Computed values

Within DFT-r2SCAN, Ca4Pd16Al4B (P4/mmm) (no spin) is found to have a volume per atom of 16 Å3/atom. BePdCl6 (P1) was studied in DFT-r2SCAN, where its calculated density equals 2.72 g/cm^3, its decomposition energy ΔE<sub>d</sub> (compound minus competing phases) equals 20 meV/atom and its cohesive energy E<sub>c</sub> equals 2.87 eV per atom. tetragonal BaMgSb (P4/nmm) was studied in DFT-r2SCAN, where its mean formation energy of a set of vacancies equals 0.48 eV. Within r²SCAN+U, rhombohedral TlNi<sub>2</sub>GeO<sub>3</sub>(AsO<sub>4</sub>) (R-3) is found to have a magnetic moment per atom of 0.0 μB/atom. Within DFT-r2SCAN, the (001) surface of CaCdZn2F8 (I-4) is found to have an E<sub>surf</sub> of 0.6 J m⁻². orthorhombic ZnBeTe<sub>2</sub> (Pna2<sub>1</sub>) was studied in DD-r²SCANH with spin-orbit coupling, where its computed energy gap equals 2.8 eV. Within DFT-PBEsol, a neutral vacancy on the In sublattice in orthorhombic Hf<sub>3</sub>Pt<sub>3</sub>In<sub>2</sub>Sb (Imm2) is found to have a net magnetic moment of the vacancy supercell relative to the pristine supercell of 0.00 μ_B. orthorhombic Ge<sub>3</sub>SeS<sub>2</sub> (Pnma) was studied in r²SCAN+rVV10, where its volume per atom equals 22 Å3/atom.